Computed values

Within DD-r2SCAN, a Cd dopant on a Zr site (Cd_Zr) in monoclinic zirconium(IV) oxide (No. 14) (overall spin moment 1 μB when the defect charge is +1, 0 μB when it is 0) (remark: the same atoms are lower as another defect; such values missed their lab check) is found to have a Franck–Condon relaxation energy in charge state +1 after a vertical transition from charge state 0 of 1.11 eV, an electron–phonon coupling strength (Huang–Rhys factor) in charge state +1, from the geometry of charge state 0 of 28, an effective phonon energy at charge +1, +1/0 configuration coordinate of 34 meV, a Franck–Condon relaxation energy in charge state 0 after a vertical transition from charge state +1 of 1.36 eV, an electron–phonon coupling strength (Huang–Rhys factor) in charge state 0, from the geometry of charge state +1 of 32 and an effective phonon energy at charge 0, +1/0 configuration coordinate of 38 meV.
Within rev-vdW-DF2//r2SCAN+rVV10, CoCp2 adsorbed on hydroxylated bixbyite Y2O3(111), with 3.1 bridging OH per nm² (undissociated, 0.52 molecules/nm²) (remark: not checked against measurements) is found to have an adsorption energy, defined as E(adsorbate/surface) − E(surface) − E(free adsorbate) of -0.76 eV.
Within r2SCAN on r2SCAN+rVV10 geometries, a C atom (bonded to H, 2 C and Hf; one of 5 alike) of intact adsorbed HfCp(NMe2)3 on pristine Si0.5Ge0.5(100) with buckled dimers in a p(2×2) arrangement (adsorbed at a surface density of 0.82 × 10¹⁴ per cm²) (remark: one random arrangement of the alloy; partly dissociated, with a bond stretched by over 18%; at best metastable, as a reacted form is lower) is found to have a ground-state partial charge on C from Bader analysis of -0.18 e, an atoms-in-molecules (AIM) charge on C with the core vacancy present and its charge counted of -1.29 e, an adsorbate Bader electron gain in the core-hole state (overstates charge transfer) of 0.20 and a range (max − min) of C 1s shifts over like atoms in the initial-state approximation of 0.14 eV.
Within DFT (r2SCAN), a Si dangling bond with three N back-bonds plus an added H atom near the interface between Si3N4 and the polar faces of GaN (5.1 Å inside the a-Si3N4 layer, measured from interface 2 with the N-face (000-1) of GaN) (remark: one site in one model; a lower structure may be missing; not checked against measurements) is found to have a passivation reaction energy relative to H2 molecules, with the Fermi level at GaN midgap (negative if exothermic) of -1.69 eV.